[HSE06 hybrid DFT] cobalt chromium oxide (CoCrO4) [Cmcm], (110) facet, 13.4 Å film: CBM depth below vacuum = 4.01 eV
[DFT (PBEsol)] LaFeCN [P4/nmm]: elastic stiffness constant C33 = 286.5 GPa, elastic stiffness constant C44 = 77.93 GPa, VRH Poisson's ratio = 0.305, polycrystalline longitudinal sound velocity = 6.445 km/s, shear sound speed (polycrystalline) = 3.410 km/s, elastic-constant Debye temperature T_D = 497.4 K
[HSE12s] Y-Cu-Zn compound Y3Cu2Zn4 [C2/m], (001) facet, 7.6 Å film: D(E) averaged from about 0.2 eV below to about 0.2 eV above E_F = 0.840 states/eV per atom
[HSE06 hybrid DFT] SnGe2Si4 [C2]: calculated widest DOS gap near the Fermi level E_F = 0.592 eV, calculated ε(lowest unoccupied) − ε(highest occupied) = 0.592 eV
[HISS] vanadium molybdenum tantalum sulfide (VMo2TaS8) [Imm2], neutral Ta-on-Mo antisite (Ta_Mo), 24-atom cell: net magnetic moment of the simulation cell (spin only) = 4.793 Bohr magnetons, largest local magnetic moment (spin contribution) = 1.607 Bohr magnetons
[HISS+SOC] thallium zirconium telluride (Tl4ZrTe4) [C2/m], (110) facet, 12.1 Å film: calculated band gap = 1.39 eV
[DFT-LDA] CdSnPSb [I212121], V substituting for Sn, 1 in 8: net magnetic moment of the simulation cell (spin only) = 0.932 Bohr magnetons, largest local magnetic moment (spin contribution) = 1.589 Bohr magnetons
[HSE06 hybrid DFT] strontium silver copper antimonide (SrAgCu2Sb2) [P-3m1], (10-10) facet, 7.6 Å film: work function Φ = 4.84 eV
[DFT (PBEsol)] Hf-Zr-Mo compound HfZrMo, film with its surfaces parallel to the (100) planes, about 8 Å thick, with Ti for the outermost Zr: mean nearest-neighbor separation = 2.686 angstrom, out-of-plane distance between the outermost atoms = 6.446 angstrom, nearest-neighbor distance between a substituted site and the rest of the film = 2.578 angstrom
[N12] Ni5Cu2Ga [I4/mmm], neutral Ga vacancy, 32-atom cell: D(E) averaged from about 0.4 eV below to about 0.4 eV above E_F = 1.095 states/eV per atom, spin polarisation of the electronic states near the Fermi level = -26.98 %, net magnetic moment of the simulation cell (spin only) = 5.374 Bohr magnetons, largest local magnetic moment (spin contribution) = 0.376 Bohr magnetons
[r2SCAN meta-GGA] Y4CuSeS2 [P2/m], Y-site Sc (Sc_Y) (next to 2 Cu, 3 S and 1 Se), 1 in 16: substitutional energy = 0.44 eV
[DFT (PBEsol)] delafossite CuAlO2 [R-3m], Al-site Rh (Rh_Al), 1 in 7: calculated widest DOS gap near the Fermi level E_F = 1.830 eV, calculated ε(lowest unoccupied) − ε(highest occupied) = 1.830 eV